First-principles data

Formula & System & Functional & Remark & Result \\
\hline
unpassivated a-Al$_{2}$O$_{3}$ slab without adsorbates & reaction aniline → NHPh* + H* (by N-H scission), 1.11 nm² supercell, gas pressure 10 Pa & transition-state theory on r2SCAN+rVV10 & this method missed its lab check on sticking probabilities; one patch of a glass that a learned potential made; the product can fall back, so it assumes a further step that takes 1 s & log10 of the site-normalized net reaction rate in s⁻¹ at 150 °C, with competing channels neglected 0.8; log10 of the site-normalized net reaction rate in s⁻¹ at 250 °C, with competing channels neglected 0.7; log10 of the site-normalized net reaction rate in s⁻¹ at 350 °C, with competing channels neglected 0.2; log10 of the site-normalized net reaction rate in s⁻¹ at 450 °C, with competing channels neglected -1.5 \\
one W atom on free-standing graphene with a Stone-Wales defect & - & rev-vdW-DF2 on r2SCAN+rVV10 geometries & the same calculation in r2SCAN+rVV10 missed its lab check & depth of the deepest binding site below the free-atom energy (positive if bound) 3.66 eV; E$_{TS}$ (through-sheet penetration, free atom = 0) -0.63 eV; most favourable site energy, adatom on the perfect sheet taken as zero -2.98 eV; transition-state energy of through-layer migration, adatom on the pristine layer as reference 0.05 eV \\